Computed values

Crystal, Space group, System, Method, Work function [eV]
TaTe4(110), "P4/mcc, tetragonal", film thickness 9.2 Å, GGA-PBEsol, 4.11